Calculations on RuO4 adsorbed on a full inhibitor layer of benzotriazole (bound by benzotriazole + NH2* → C6H4N3* + NH3; 3.4 per nm²), less one molecule per cell, on amorphous Si3N4 with 4.3×10¹⁴ cm⁻² NH2 and 4.3×10¹⁴ cm⁻² NH (1.16 nm² of surface per supercell) with r²SCAN+rVV10 (remark: one patch of a glass that a learned potential made; the slab has a lower form) yield a minimum O(molecule)–H(surface) distance of 2.33 angstrom, a precursor Ru height above the top non-hydrogen atom of the undisturbed layer of -2.6 angstrom and a net molecular charge in the adsorbed state (Bader partitioning) of -0.19 e.
Calculations on bis(ethylcyclopentadienyl)ruthenium adsorbed on a full inhibitor layer of methoxytrimethylsilane (bound by SiMe3(OMe) → SiC4H11O* + ½ H2; 2.5 per nm²) on Ru (0001), bare (1.57 nm² slab cell, gas phase at 10 Pa) with transition-state theory on r²SCAN+rVV10 (remark: not checked against measurements; with estimated vibrations) yield a log10 θ_mol,eq (fractional, non-reactive) at 250 °C of -8.4.